DFT results

PBEsol gives ordered Ga0.2Al0.8As (Cm, monoclinic) (same cell size and shape as GaAl4P5) a hole conductivity effective mass (directional harmonic mean) of 0.247 m_0.
PBEsol gives GdCuInO4 (I4mm) (at 2 GPa) a dilatation ΔV/V of -1.252 %.
PBE gives CdPbS2 (P3m1, trigonal) (same cell size and shape as CdHgS2) (remark: without LO-TO splitting) a highest optical phonon frequency at Γ of 320 1/cm.
PBEsol predicts that ordered Ga0.75Al0.25P (P3m1, trigonal) (ε_[0001] = +1%, uniaxial) has a lowest zone-center optical phonon frequency (negative if imaginary) of 62.99 1/cm, a direction-averaged optical dielectric constant of 9.950 and a directionally averaged long-wavelength refractive index of 3.154.